thermal ALD of Rh on Rh(111) from RhH(CO)4, then O3, then H2, doses: 10 Pa for 2 s then 100 Pa for 10 s then 100 Pa for 10 s, with 5 s purges by a mean-field microkinetic model on rev-vdW-DF2 (worse than guessing on published processes) (remark: this model missed its lab check; the model has no sink for the precursor's carbon, so any that stays limits growth; rests on which adsorbates are assumed to crowd each other; the precursor may go on decomposing, so the real window may end far lower; the film may be impure) => lowest temperature of the ALD window (scanned from 50 to 400 °C) 50 °C
thermal ALD of Ru on Ru(0001) from Ru(PhEt)(chd), then O2, then H2, doses: 10 Pa for 2 s then 100 Pa for 10 s then 100 Pa for 10 s, with 5 s purges, PhEt: ethylbenzene, chd: 1,3-cyclohexadiene by a mean-field microkinetic model on optB88-vdW//rev-vdW-DF2 (worse than guessing on published processes) (remark: this model missed its lab check; the model has no sink for the precursor's carbon, so any that stays limits growth) => lowest temperature of the ALD window (scanned from 50 to 400 °C) 175 °C